According to AM05, NaBC (P-6m2) has an atomic volume of 9.5 Å³ per atom. According to r2SCAN, a hafnium dopant on a zirconium site (14-fold site) in Zr₅Al₂Sn (Fmmm) (1 in 20) has an a of 10.43 Å, a b-axis lattice constant of 10.44 Å, a lattice constant c of 12.55 Å, an average distance from the dopant site to its 14 nearest neighbors of 3.190 Å and a change in cell volume per atom of -0.210 %. At the r2SCAN level, the (10-10) surface of Sc4PdNi2Zn (R-3m) (5.2 Å film) shows a surface energy per unit area of 1.50 J/m2. According to r²SCAN+rVV10, a Ru₄Ni(010) slab (Immm) (5.5 Å film) has a vacuum work function of 4.98 eV. According to PBEsol, a neutral In vacancy in Ni5InP (P4/mmm) (28-atom cell) has an average DOS within approximately ±0.4 eV of the Fermi level of 0.962 states/eV per atom. At the HISS level, a Ga₃Al₂P₃Sb₂(100) slab (Imm2) (6.1 Å film) shows an electron affinity χ of 4.75 eV. According to LDA, Nb₃VTe₈ (R3̄m) (remark: not the ground state) has an average DOS within approximately ±0.4 eV of the Fermi level of 0.675 states/eV per atom, a spin polarization P close to the Fermi level of 4.11 % and a largest local magnetic moment (spin contribution) of 1.133 Bohr magnetons. At the HISS level, a 2D slab of ScBr₂I (C2/m) (1 layer) shows an electron affinity χ of 3.53 eV.